DFT results

[r2SCAN] monoclinic barium carbonate (P2_1/m): convex hull distance ΔE_hull = 15 meV per atom, cohesion energy = 6.07 eV per atom, D_calc = 4.18 g cm⁻³ [lab value: BaCO3 (orthorhombic, Pnma): density 4.27 g/cm³ (given as specific gravity)]
[r2SCAN+rVV10] Co2PtTe6 (P-31m): PDOS(EF) of cobalt 3d orbitals per eV per atom of Co = 0.42, PDOS(EF) of platinum 5d orbitals per eV per atom of Pt = 0.10, PDOS(EF) of tellurium 5s orbitals per eV per atom of Te = 0.010, PDOS(EF) of tellurium 5p orbitals per eV per atom of Te = 0.42